crystal; space group; system; method; result
Ti4Ta3NbC8 (titanium tantalum niobium carbide); C2/m, no. 12; -; r2SCAN; "lattice parameter a 20.36 Å; b 3.115 Å; lattice parameter c 5.399 Å; β (conventional cell) 95.05 °"
In5NP3Sb; Cm, no. 8; -; PBEsol; "lattice parameter a 7.110 Å; b 4.091 Å; lattice parameter c 17.28 Å; D_calc 5.356 g/cm3; mean nearest-neighbour distance 2.453 Å; average distance d_avg from P to the 4 nearest atoms 2.531 Å"
Mg3Cd2HgS6 (magnesium cadmium mercury sulfide); Cm, no. 8; Cu atom occupying a Cd lattice site (Cu_{Cd}) (site 2 of 2), on 1 of 6 sublattice sites; r2SCAN; "lattice parameter a 13.50 Å; b 4.104 Å; lattice parameter c 11.26 Å; mean dopant-site bond length (CN = 4) 2.322 Å; ΔV_atom/V_atom -1.892 %"
BaPdCuSi (barium palladium copper silicide); R3m, no. 160; -; r2SCAN; "lattice parameter a 4.254 Å; lattice parameter c 17.00 Å; D_calc 6.273 g/cm3; mean nearest-neighbour distance 2.665 Å; shortest interatomic distance d_min 2.488 Å"
HgTlF6 (mercury thallium fluoride); P-1, no. 2; -; rev-vdW-DF2; "lattice parameter a 5.032 Å; b 5.337 Å; lattice parameter c 5.939 Å; D_calc 6.823 g/cm3; mean nearest-neighbour distance 2.086 Å; average interlayer distance d 3.975 Å"
Al3Ga2AsSb4; P1, no. 1; -; r2SCAN; "lattice parameter a 4.290 Å; b 6.053 Å; lattice parameter c 11.35 Å"
Au7Sb3 (gold antimonide); C2/m, no. 12; -; PBEsol; "lattice parameter a 19.34 Å; b 3.776 Å; lattice parameter c 5.674 Å; β (conventional cell) 107.0 °"
Mg4Ag3; R-3; -; r2SCAN; "lattice parameter a 12.44 Å; lattice parameter c 5.794 Å"